DFT results

We ran PBEsol on B2CoMn [Pmn2_1] (uniaxial strain ε = -1% along [100]) and found that its unit-cell parameter a is 2.980 Å, its length of lattice vector b is 5.245 Å, its lattice parameter c is 3.982 Å, its mass density is 7.230 g/cm3, its mean NN distance is 1.953 Å and its shortest Co–neighbor distance in the first coordination shell is 2.076 Å.
When Cd5Hg2SeTe6 [Imm2] ((001)-plane biaxial strain: +1%) is calculated with r²SCAN, the unit-cell parameter a is 4.651 Å, the length of lattice vector b is 32.51 Å, the lattice parameter c is 6.396 Å, the mass density is 6.209 g/cm3, the mean NN distance is 2.793 Å and the shortest Te–neighbor distance in the first coordination shell is 2.832 Å.
When Cr2Te4V [C2/m] ((001)-plane biaxial strain: -3%) is calculated with PBEsol, the unit-cell parameter a is 13.10 Å, the length of lattice vector b is 3.779 Å, the lattice parameter c is 6.909 Å, the mass density is 7.390 g/cm3, the mean NN distance is 2.650 Å and the shortest Cr–neighbor distance in the first coordination shell is 2.642 Å.
When O6TeV2 [P4_2/mnm] is calculated with PBE+U, the unit-cell parameter a is 4.662 Å and the lattice parameter c is 9.303 Å.
We ran LDA on ordered HfRuAs0.5P0.5 [P-6] ((0001)-plane biaxial strain: -1%) and found that its unit-cell parameter a is 6.311 Å, its lattice parameter c is 7.746 Å, its mass density is 12.40 g/cm3, its mean NN distance is 2.494 Å, its shortest P–neighbor distance in the first coordination shell is 2.368 Å and its maximum distance from P to its first-shell neighbors is 2.701 Å.
We ran PBEsol on BaBrClO6 [Cc] ((010)-plane biaxial strain: +2.4%) and found that its unit-cell parameter a is 12.39 Å, its length of lattice vector b is 7.802 Å, its lattice parameter c is 8.609 Å, its mass density is 3.595 g/cm3, its mean NN distance is 1.719 Å and its shortest Ba–neighbor distance in the first coordination shell is 2.755 Å.
When AsBaLi [P-6m2] ((0001)-plane biaxial strain: +1.2%) is calculated with PBE, the unit-cell parameter a is 4.604 Å, the lattice parameter c is 4.603 Å, the mass density is 4.306 g/cm3, the mean NN distance is 2.944 Å, the shortest Ba–neighbor distance in the first coordination shell is 3.516 Å and the maximum distance from Ba to its first-shell neighbors is 3.516 Å.
We ran rev-vdW-DF2 on ordered W0.25Mo0.75O3 [Pm] ((001)-plane biaxial strain: +1.5%) and found that its unit-cell parameter a is 3.927 Å, its length of lattice vector b is 3.777 Å, its lattice parameter c is 13.86 Å, its mass density is 5.363 g/cm3, its mean NN distance is 1.782 Å and its shortest W–neighbor distance in the first coordination shell is 1.712 Å.